Calculated properties

At the Boltzmann equation in PET-MAD, on a structure that the potential relaxed and DFT didn't level, α-SeO2 (temperature: 300) shows a wave-like tunneling fraction of κL at 300 K from the Boltzmann transport equation with a machine learning potential of 15 %, a fractional four-phonon scattering rate Γ4/Γ_tot of heat-carrying phonons at 300 K from the Boltzmann transport equation (BTE) using an ML interatomic potential of 17 %, a phonon MFP at 50% of cumulative κL at 300 K from the Boltzmann transport equation with an MLIP of 3.7 nm, an a-axis lattice thermal conductivity at 300 K (BTE, machine-learned potential) of 1.21 W/(m K), a MLIP-based phonon thermal conductivity in the b direction at 300 K from Boltzmann transport theory of 1.21 W/(m K) and a lattice thermal conductivity along [001] at 300 K obtained by solving the BTE with MLIP force constants of 3.48 W/(m K).
At the Boltzmann equation in PET-MAD, on a structure that the potential relaxed and DFT didn't level, KCdAs (P63/mmc) (temperature: 300) shows a wave-like tunneling fraction of κL at 300 K from the Boltzmann transport equation with a machine learning potential of 3 %, a fractional four-phonon scattering rate Γ4/Γ_tot of heat-carrying phonons at 300 K from the Boltzmann transport equation (BTE) using an ML interatomic potential of 15 % and a phonon MFP at 50% of cumulative κL at 300 K from the Boltzmann transport equation with an MLIP of 22.2 nm.